Calculated properties

## thermal ALD Rh on Rh(111), pulse sequence [RhCl(CO)$_{2}$]2 → O$_{3}$, doses: 10 Pa for 2 s then 100 Pa for 10 s, with 5 s purges
a mean-field microkinetic model on optB88-vdW//rev-vdW-DF2 (worse than guessing on published processes) results
remark: this model missed its lab check; the model has no sink for the precursor's carbon, so any that stays limits growth; unlimited, CVD-like growth from an endless supply of gas
net growth per cycle (GPC) of Rh at 400 °C: 170 atoms/nm²